Computed values

1. dissociation of adsorbed MoCl4 into adsorbed MoCl3 and Cl on O-precovered Mo(110) (6.2 O atoms per nm²), supercell area of 1.12 nm²: harmonic transition-state theory on optB88-vdW//rev-vdW-DF2 (remark: the same calculation in rev-vdW-DF2 missed its lab check on clean surfaces' barriers; the layer rearranges into a higher form than its reference, and a lower one may exist; it may split as it lands; may be too fast, as any rise to the separated fragments isn't counted) log10 of the forward rate constant in s⁻¹ (200 °C) 8.2, log10 of the forward rate constant in s⁻¹ (300 °C) 9.0, log10 of the forward rate constant in s⁻¹ (400 °C) 9.6